Within PET-OMat-S (machine-learned potential), PbSn<sub>2</sub>Ti<sub>3</sub>Zr<sub>3</sub> (P-62m) is found to have a volume per atom of 21.4 Å³ per atom.